First-principles data

The etch step (*NH)SiF2(CH3) + HF(g) + NH3(g) → *NH2 + NH3(g) + SiF3(CH3)(g) (HF breaking the last Si-N back bond, with NH3 as the proton's relay) on OH-terminated SiO2(101) (α-cristobalite, single silanols, 4.9 OH nm⁻²) (A_cell = 1.63 nm²) was studied in HSE06-D3(BJ)//r2SCAN+rVV10 with a ωB97M-V cluster correction (remark: r2SCAN+rVV10 missed its lab check on barriers; a better way to the gas may need less; a lower path may exist; a proton is already shared or passed in the adsorbed state), where its ΔE_overall (maximum of later-state minus earlier-state energy, incl. desorption) equals 1.18 eV.
Within ωB97M-V//r2SCAN+rVV10, the reaction O-AlMe(OiPr)* + OH → O-Al(OH)(OiPr)* + Me (ligand's substitution by a radical; following O-H* + AlMe2(OiPr) → O-AlMe(OiPr)* + CH4; the grafted Al is bonded to one O and one OH of the surface) on hydroxylated α-Al2O3(0001), with 15.3 bridging OH per nm² (1.37 nm² cell) (remark: not checked against measurements; no saddle was found) is found to have a ΔE‡_overall, largest rise from any state to a subsequent one, desorption step included of 0.28 eV.
Within HSE06-D3(BJ)//r2SCAN+rVV10, the reaction O-H* + Zr(NMe2)4 → O-Zr(NMe2)3* + HNMe2 (first ligand exchange) on monoclinic ZrO2(-111) with a hydroxylated surface: terminal OH 2.3 nm⁻², bridging OH 2.3 nm⁻², H2O 2.3 nm⁻² (in-plane supercell area 1.33 nm²) (remark: r2SCAN+rVV10 missed its lab check on barriers; a barrierless path may exist; a lower path may exist; includes a rearrangement after desorption; other bonds change too) is found to have a ΔE‡_overall, largest rise from any state to a subsequent one, desorption step included of 0.03 eV.